[harmonic transition-state theory on RPBE//rev-vdW-DF2] bond-breaking step that turns adsorbed SiH₃I into adsorbed SiH₃ plus iodine adatom on Co/Si-terminated CoSi(100) (remark: it probably has a faster way to split): log10(k_f/s⁻¹) at 200 °C = 9.6, log10(k_f/s⁻¹) at 300 °C = 10.1, log10(k_f/s⁻¹) at 400 °C = 10.5, log10 k_b (s⁻¹ per site, unit coverages) at 300 °C = 9.3, log10 γ at 300 °C, γ = reaction probability per gas-surface collision = 0.0
[r²SCAN+rVV10] (111) slab in vacuum with 5 cation layers cut from bulk rhombohedral HfO₂ (space group R3), indexed on a 5.1 × 5.1 × 5.1 Å cell, at +1.5% biaxial strain, bare, faces named by its polarization as cut (remark: not checked against measurements; the film left that phase as it relaxed, and what it became depends on the search): mean d(M–O_2c) at the P⁻ surface = 1.99 Å, mean Bader charge on O atoms coordinated to 2 cations on the negatively poled surface = -1.25 e, mean d(M–O_3c) at the P⁻ surface = 2.14 Å, mean Bader charge on O atoms coordinated to 3 cations on the negatively poled surface = -1.33 e, mean d(M–O_4c) at the P⁻ surface = 2.19 Å, mean Bader charge on O atoms coordinated to 4 cations on the negatively poled surface = -1.33 e
[LAK on r²SCAN geometries] low-density amorphous InGaZnO₄ (4.75 g/cm³), Zn atom (bonded to 4 O; 3.69 Å from the defect) at interstitial H (charge +1; as a hydroxyl; nearest metals In at 2.6 Å, In at 2.6 Å, Zn at 3.7 Å, Zn at 3.7 Å and Zn at 3.8 Å) (remark: such values missed their lab check; a learned potential made the glass): nuclear quadrupole coupling constant C_Q of ⁶⁷Zn = 24.0 MHz
[r²SCAN+rVV10] β-Si3N4(0001) with 6.0 OH and 6.0 NH per nm², reaction O-H* + MoO2Cl2 → O-MoO2Cl* + HCl at a full inhibitor layer of bis(dimethylamino)dimethylsilane (bound by SiMe2(NMe2)2 + H* → SiC4H12N* + C2H7N; 2.0 per nm²), 1.50 nm² cell (remark: not checked against measurements; the slab has a lower form): reaction energy from the separated reactants to the adsorbed products = 0.33 eV, overall reaction energy, separated reactants to separated products = 0.61 eV
[rev-vdW-DF2//r²SCAN+rVV10] amorphous SiO2 with 4.1 OH per nm², reaction O-H* + Ru(EtCp)2 → O-Ru(EtCp)* + EtCpH (Ru(EtCp)2 = bis(ethylcyclopentadienyl)ruthenium) at a full inhibitor layer of pivalic acid (bound by tBuCOOH + OH* → C5H9O2* + H2O; 2.8 per nm²), less one molecule per cell,, 1.45 nm² cell (remark: not checked against measurements; one patch of a glass that a learned potential made; the slab has a lower form): reaction energy from the separated reactants to the adsorbed products = 0.61 eV
[ωB97M(2) with measured sublimation enthalpies] the reaction RhH(CO)4(g) + 2 H2O2(g) → Rh(s) + 4 CO2(g) + 5/2 H2(g) (remark: the same calculation in ωB97M-V missed its lab check): ΔH_298K for the reaction = -7.62 eV
[DFT-r2SCAN] amorphous gallium zinc oxide with an atomic Ga:Zn ratio of 5:1, Ga atom (bonded to 5 O at 1.83 to 2.15 Å), defect-free, melt-quenched sample 1 (remark: such values missed their lab check; a learned potential made the glass): ⁷¹Ga C_Q = -19.2 MHz, electric field gradient asymmetry parameter = 0.29
[PBE0-D3(BJ)] gas-phase reaction W(NtBu)2Cl2 → W(NtBu)2Cl + Cl: BDE_298 = 442.6 kJ/mol, reaction entropy at 298 K and 1 bar = 155 J/(mol K)
[r²SCAN+rVV10] GaAs(110) slab, initially bare, with Cl surface coverage of 4.4 atoms per square nanometre, 1.35 nm² supercell (remark: a rebuilt layer, which a real surface needn't reach; this method missed its lab check on level shifts): change in the vacuum level from the unmodified surface, with potentials aligned deep in the slab = 0.84 eV
[DFT-r2SCAN] amorphous Ga₂O₃, O atom (bonded to 3 Ga; 3.96 Å from the defect) at interstitial H (charge +1; as a hydroxyl; nearest metals Ga at 2.5 Å, Ga at 2.7 Å, Ga at 2.8 Å, Ga at 2.8 Å and Ga at 2.8 Å) (remark: such values missed their lab check; a learned potential made the glass): ¹⁷O quadrupole coupling constant (C_Q) = 5.19 MHz, electric field gradient asymmetry parameter = 0.08
[rev-vdW-DF2] CHC/RhSi(011) adlayer system with Si termination (MnP-type, b < a < c), supercell area of 1.58 nm² (remark: not checked against measurements): average formation energy per adsorbate at a coverage of 0.6 nm⁻², relative to gas-phase CH₄ and H₂ = 3.32 eV, average formation energy per adsorbate at a coverage of 2.5 nm⁻², relative to gas-phase CH₄ and H₂ = 3.30 eV, average formation energy per adsorbate at a coverage of 3.2 nm⁻², relative to gas-phase CH₄ and H₂ = 3.46 eV, average formation energy per adsorbate at a coverage of 8.8 nm⁻², relative to gas-phase CH₄ and H₂ = 3.90 eV, average formation energy per adsorbate at a coverage of 10.1 nm⁻², relative to gas-phase CH₄ and H₂ = 3.95 eV
[HSE06 ΔSCF on r²SCAN+rVV10 geometries] bare, unpassivated (101̄0) GaN, Si atom (in C4H12NSi; bonded to 2 C and N, and to N of the surface) of reacted SiMe3(NMe2) (split into C4H12NSi (on Ga and N) and CH3 (on Ga)), adsorbed at an areal density of 1.01/nm² (remark: its lab check passed, but had no case like this; other products may be lower): Si 2p3/2 core ionization energy (relative to the vacuum level of the surface with no adsorbate, calibrated using one experimental peak) = 106.40 eV
[HSE06 on r²SCAN+rVV10 geometries] rutile TiO₂ with 2 Y_Ti and 1 V_O per 8-f.u. cell, (110) film held at 0% biaxial epitaxial strain, most favorable configuration found, Imm2 (No. 44) (remark: not checked against measurements; for one orientation of the dopants): calculated bandgap energy = 4.18 eV
[RPBE ΔSCF on r²SCAN+rVV10 geometries] adsorbate-free (111) surface of CoSi₂ with Si/Co/Si as its top three atomic layers, N atom (bonded to 2 C and Zr) of intact adsorbed Zr(NEtMe)4, adsorbed at an areal density of 0.91/nm² (remark: not checked against measurements; the hole is probably overscreened in this small cell): core-level N 1s binding-energy shift (relative to N bonded to 2 C and Zr in gaseous Zr(NEtMe)4, after adding the adsorbate-free surface's work function) = 0.43 eV
[B2GP-PLYP-D3(BJ)//ωB97X-D3(BJ)] Cl⁺ fragment ion production via e⁻ + InCl₂ → InCl + Cl⁺ + 2e⁻ in the gas phase (remark: not checked against measurements): thermochemical onset at 0 K = 14.64 eV
[DD-PBE0 on r²SCAN geometries] additional In atom in organosilicate glass (SiCOH) containing one CH3 group for every three Si, lowest-energy site per supercell, averaged over supercells (remark: not checked against measurements; the glass is a bond-switching model): transition level ε(2+/1+) measured from the VBM = 2.06 eV, transition level ε(1+/0) measured from the VBM = 6.93 eV
[harmonic transition-state theory on r²SCAN+rVV10//rev-vdW-DF2] BN* + * → B* + N* on Al-terminated Al₃Ti(110), with * a surface site (remark: the same calculation in rev-vdW-DF2 missed its lab check on barriers): log10(k_f/s⁻¹) at 200 °C = 0.0, log10(k_f/s⁻¹) at 300 °C = 2.2, log10(k_f/s⁻¹) at 400 °C = 3.7
[r²SCAN+rVV10 with HSE06 band edges] 2H-molybdenum(IV) selenide, H-on-Se substitution, dopant-favourable growth limit, (Δμ_H, Δμ_Se) = (-0.71, -1.13) eV with respect to the elements (remark: the defect may not keep this charge in a larger cell; not checked against measurements): defect formation energy at the valence band maximum (q = -2) = 4.78 eV, defect formation energy at the valence band maximum (q = -3) = 6.65 eV
[RPBE ΔSCF on r²SCAN+rVV10 geometries] bare (001)-oriented β-Mo₂N surface, surface Mo atom (bonded to 3 N; 0.3 Å below the surface's top heavy atom; one of 8 alike) (remark: its lab check passed, but had no case like this): Mo 3d5/2 chemical shift referenced to the substrate's own Mo 3d5/2 line = -0.12 eV
[ωB97M-V//ωB97X-D3(BJ)] gas-phase dissociative ionization e⁻ + Si(tBu)Cl3 → Si(tBu)Cl2 + Cl⁺ + 2 e⁻ (remark: not checked against measurements): thermochemical onset at 0 K = 17.87 eV
[PBE0-D3(BJ)//ωB97X-D3(BJ)] gas-phase dissociative ionization e⁻ + OMCTS → C7H21O4Si4 (SMILES C[Si]1O[Si](C)(C)O[Si](C)(C)O[Si](C)(C)O1) + CH3⁺ + 2 e⁻, parent molecule: octamethylcyclotetrasiloxane (remark: not checked against measurements): thermochemical onset at 0 K = 13.95 eV
[PBE0-D3(BJ)] gas-phase reaction Mo(PF3)4 → Mo(PF3)3 + PF3: Mo-L bond length in the reactant (L = leaving ligand, bound through P) = 2.345 Å, Wiberg-Mayer bond order to the leaving group (total) = 0.75, relaxed bond force constant k_relaxed for the bond that dissociates = 152 N/m, sum of Bader atomic charges over the leaving ligand in the reactant = -0.12 e, electronic dissociation energy to frozen fragments = 180 kJ/mol
[CCSD(T)//ωB97X-D3(BJ)] cleavage of the Hf(NH₂)₃–NH₂ bond in gas-phase Hf(NH₂)₄ (remark: not checked against measurements): bond strength (BDE, 0 K) = 4.55 eV
[RPBE//r²SCAN+rVV10] initially bare Al(100), after adsorbing 9.4 Cl per nm², removal of one surface atom as AlCl3(g), 1.27 nm² cell (remark: not checked against measurements; a rebuilt layer, which a real surface needn't reach; an upper bound): lowest removal energy found among the sites, with any ligands supplied by the surface = 0.04 eV